The Ru_Hf defect in o-hafnia (Pca2_1) was studied in r2SCAN with HSE06 band edges (remark: less sure for a partly filled d or f shell; the host's gap may be too narrow), where its (2-/-) CTL above the VBM equals 3.85 eV, its (2-/-) CTL below the CBM equals 2.24 eV, its (4-/2-) CTL above the VBM equals 4.67 eV and its (4-/2-) CTL below the CBM equals 1.41 eV.

Within r2SCAN + T-matrix, the Mg_Si defect in diamond cubic silicon (charge state -2) (remark: not checked against measurements) is found to have a resonant frequency of phonon–defect scattering of 3.1 THz.

Within rev-vdW-DF2, an ordered monolayer of the phosphonic acid C11H25O4P (R-PO(OH)2 → RPO3H* + ½ H2, R = 11-hydroxyundecyl) on clean Mo(110) single-crystal surface (4.09 molecules/nm², 2 per cell) (remark: not checked against measurements) is found to have a monolayer formation energy per molecule from the uncoated substrate and the vapor (negative values favorable) of -3.65 eV, an area-normalized reaction energy with respect to the uncoated substrate and the vapor (negative values favorable) of -14.9 eV/nm² and a work function of the bare surface of 4.83 eV.

the gas-phase electron-impact dissociative ionization e + Ge(OAc)2 → Ge(OAc)⁺ + OAc + 2e was studied in PBE0-D3(BJ)//ωB97X-D3(BJ) (remark: not checked against measurements), where its minimum energy thermochemically required for the reaction at 0 K equals 10.76 eV.

In_1 on monolayer MoS2 was studied in rev-vdW-DF2 (remark: the same calculation in r2SCAN+rVV10 missed its lab check on barriers; the program warned about an electronic state), where its Ea for hopping along the fast-diffusion direction equals 0.067 eV.

The reaction MoOCl4 → MoOCl3* + Cl* at a full inhibitor layer of trimethoxy(propyl)silane (bound by Si(nPr)(OMe)3 → SiC5H13O2* + CH2O* + ½ H2; 2.0 per nm²) on bare W(110) (1.48 nm² cell, gas at 10 Pa) was studied in transition-state theory on r2SCAN+rVV10 (remark: not checked against measurements; a product has no bond to the surface, and might desorb; each molecule is taken to wait as the bound ion; the adsorbed precursor is ionized, so this holds only at about one per cell; the inhibitors move aside, over an unknown barrier; the product can fall back, so it assumes a further step that takes 1 s; with estimated vibrations), where its log10 of net reaction events per site per second at 250 °C, disregarding competing reactions equals -0.5, its log10 of net reaction events per site per second at 400 °C, disregarding competing reactions equals -0.7 and its log10 of net reaction events per site per second at 550 °C, disregarding competing reactions equals -0.8.

Interstitial H in alpha-quartz SiO2 (P3221) (net spin 0 μB at charge +1 and 1 μB at charge 0) was studied in DD-r2SCAN (remark: one charge is never the lowest (negative U); one vibration describes it poorly; other motions may carry the capture; from an extrapolated curve; such barriers missed their lab check, and real ones can be far lower), where its Marcus barrier height for hole trapping at the defect with charge 0 equals 0.21 eV.

the fragmentation of adsorbed Al(C2H5)F into AlF and C2H5 adspecies on Al-terminated Al3Ta(110) was studied in rev-vdW-DF2 (remark: this method missed its lab check; the saddle has no imaginary mode on a rigid slab; the saddle is mainly another motion than the bond's breaking), where its Ea from the adsorbed reactant equals 0.99 eV.